First-principles data

crystal; space group; system; method; result
Sr3NiO4; Immm, orthorhombic; -; r²SCAN+U+rVV10; formation enthalpy -2.54 eV atom⁻¹
Zr5Pb3Te; P63/mcm, hexagonal; -; DFT (PBEsol); magnetization M 0.00 Bohr magnetons per atom
RbCeNi2As2; P-3m1, trigonal; -; DFT (r2SCAN); calculated Eg 0.00 eV
K2ZnGeS4; I-4, tetragonal; -; DD-RSH-CAM with spin-orbit coupling; calculated Eg 4.62 eV
ZnBeBr4; I222, orthorhombic; -; r²SCAN+rVV10, averaged at 300 K; ⟨mh*⟩ 1.86 m_e
CuZnGeSi2As5; P1; -; DFT (r2SCAN); CBM effective mass 0.21 m_e
La3Ru; Pnma, orthorhombic; -; DFT (r2SCAN); mean atomic volume 31.1 Å3/atom
ordered BiI0.5Br0.5; C2/m, monoclinic; temperature: 600, bands: hse06, doping: 20; Boltzmann transport in two models of scattering (r²SCAN's bands fitted to HSE06's, with spin-orbit coupling); two-signed Seebeck coefficient S (T = 600 K) -4 uV/K
rock salt tin monosulfide; -; -; DFT (r2SCAN); "width of the photon-energy range with indefinite permittivity 0.00 eV; CIELAB chroma 3; L* value 79; a* (CIE 1976 L*a*b*) -1; CIELAB b* -3; α_sol (flat surface) 48 %"
TiReSi; P-62m, hexagonal; -; linear response in PBEsol; electron-phonon coupling strength 0.23
HfHCl; R-3m, rhombohedral; -; r²SCAN+rVV10; second-largest principal plasma energy ħω_p as a fraction of the largest 1
Sr2SiSe3S; P21, monoclinic; -; DFT (r2SCAN); calculated Eg 2.90 eV
TlInCl2; R-3m; -; r²SCAN+rVV10; calculated Eg 1.84 eV
BaAg2SnGe; I4mm; -; DFT (PBEsol); "D_calc 7.53 g cm⁻³; total density of states (TDOS) at EF 0.35 per eV per atom"
CaPd2Zn; I4/mmm, tetragonal; -; DFT (r2SCAN); magnetization M 0.00 Bohr magnetons per atom
SeIBr; Cm, monoclinic; gap: HSE06, wavelength: 589, thickness: 500; an independent-particle absorption spectrum (r²SCAN, shifted to HSE06's gap); "calculated absorption onset relative to the band gap 0.52 eV; spread in the absorption edge across light polarizations 0.43 eV; optical absorption coefficient α at 589 nm 2.40 per μm; maximum theoretical power conversion efficiency (PCE) of a solar absorber layer 500 nm thick 20.1 %; real part of the complex refractive index at 589 nm 3.36; birefringence at 589 nm 2.188"